Simulation summary

Formula & System & Functional & Remark & Infrared intensity (per cell, field normal to the surface) [km/mol] \\
\hline
clean Si(111)-2×2 with adatoms & band of the twist of SiH2 bonded to C and Si (mixed with the rock of CH3 bonded to Si; one mode per cell) at the reacting site after the step SiH3CH3(g) → SiH2CH3* + H* (at an adatom and the nearest rest atom (bare Si and bare Si)), in-plane cell area of 1.5 nm² & DFT (PBEsol) & not checked against measurements; the product may have lower forms & 0.0 \\
α-cristobalite SiO2(101) with 4.9 single silanols per nm² & band of the O-H stretch of hydrogen-bonded OH bonded to Si (the lower in wavenumber of 2 such; one mode per cell) at the reacting site after the step O-SiH3* + H2O → O-SiH2(OH)* + H2 (earlier: SiH3(NiPr2) binds at O-H and loses NiPr2 as HNiPr2), 1.6 nm² cell & rev-vdW-DF2 & not checked against measurements; the product may have lower forms & 130 \\
clean α-Al2O3(0001) surface & band of the antisymmetric Si-C stretch of CH3 bonded to Si (mixed with the rock of CH3 bonded to Si; one mode per cell) at the reacting site after the step SiMe3(NMe2) → SiMe3* + NMe2*, in-plane cell area of 1.4 nm² & rev-vdW-DF2 & not checked against measurements; the product may have lower forms & 12 \\
β-Si3N4(0001) with 6.0 NH2 and 6.0 NH per nm² & band of the antisymmetric C-H stretch of CH3 bonded to O (5 modes per cell) at the reacting site after the step N-H* + Hf(OMe)4 → N-Hf(OMe)3* + MeOH, 1.5 nm² cell & r2SCAN+rVV10 & not checked against measurements; the product may have lower forms & 65 \\
hydroxylated (-111)-oriented monoclinic HfO2 surface with 2.3 × 10¹⁴ terminal and 2.3 × 10¹⁴ bridging OH per cm² & band of the O-C stretch of CH3 bonded to O (the lower in wavenumber of 2 such; 2 modes per cell) at the reacting site after the step O-H* + Hf(OMe)4 → O-Hf(OMe)3* + MeOH, in-plane cell area of 1.3 nm² & rev-vdW-DF2 & not checked against measurements; the product may have lower forms & 21 \\
AlN(10-10), with one NH2 on each top Al and one H on each top N & band of the N-H stretch of hydrogen-bonded NH2 bonded to Al (one mode per cell) at the reacting site after the step N-H* + SiMe3(NMe2) → N-SiMe3* + HNMe2, 0.9 nm² cell & rev-vdW-DF2 & not checked against measurements; the product may have lower forms & 0.8 \\
(2×1)-reconstructed Ge(100) surface with each dimer capped by one OH and one H and all OH on the same side of the row & band of the bend of OH bonded to Ge (4 modes per cell) at the reacting site before the step O-H* + SiMe3(NMe2) → O-SiMe3* + HNMe2, in-plane cell area of 1.3 nm² & r2SCAN+rVV10 & not checked against measurements; this method's intensities are noisy on Si and Ge, and weak ones by twofold or more & 180 \\